First-principles data

With rev-vdW-DF2, we obtain for SiH3OC(CH3)(CHC(CH3)(O)) adsorbed on Mo(111) (remark: a lower, chelated state may have been missed) a ZPE change on adsorption of -0.17 eV, a sum of net atomic Bader charges over the adsorbate of -1.64 e, an adsorbate-induced work function change, one adsorbate per 1.2 nm² of -0.25 eV and a wavenumber of the stiffest harmonic adsorbate mode of 3063 cm-1.